Calculated properties

trigonal Co₃Ag₂Cu [P3m1], biaxially strained by +1.6% in the (0001) plane by MACE-MPA-0 (machine-learned potential) -> strain energy Es 6.129 meV atom⁻¹, ⟨σ∥⟩ (tension positive) 4.268 GPa
tetragonal GeSi₅N₈ [I4̄], biaxially strained by +1.6% in the (001) plane by DFT-PBEsol -> strain energy Es 5.239 meV atom⁻¹, ⟨σ∥⟩ (tension positive) 5.451 GPa
InS [C2/m], +1% biaxial strain in the (001) plane, other dimensions held by revPBE+D3(BJ) -> strain energy Es 2.187 meV atom⁻¹, ⟨σ∥⟩ (tension positive) 1.526 GPa
CsGaTe2 [C2/c], -3% biaxial strain in the (010) plane, other dimensions held by DFT-PBEsol -> strain energy Es 11.33 meV atom⁻¹, ⟨σ∥⟩ (tension positive) -1.590 GPa
Y2GeSiO7 [Pm], +2% biaxial strain in the (001) plane, other dimensions held by DFT-PBE -> strain energy Es 7.593 meV atom⁻¹, ⟨σ∥⟩ (tension positive) 4.368 GPa
SiO2 [Ima2], +1.5% biaxial strain in the (001) plane, other dimensions held by PET-OMat-S (machine-learned potential) -> strain energy Es 3.242 meV atom⁻¹, ⟨σ∥⟩ (tension positive) 1.867 GPa
tetragonal HfZr₃O₈ [P4̄2m], +2% equibiaxial strain in (001), other strain components zero by DFT (LDA) -> strain energy Es 14.08 meV atom⁻¹, ⟨σ∥⟩ (tension positive) 9.037 GPa
trigonal Ga₅AlP₄As₂ [P3m1], uniaxial [112̄0] strain of -1.6% by PET-OMat-S (machine-learned potential) -> strain energy Es 1.826 meV atom⁻¹, uniaxial normal stress (compression negative) -1.681 GPa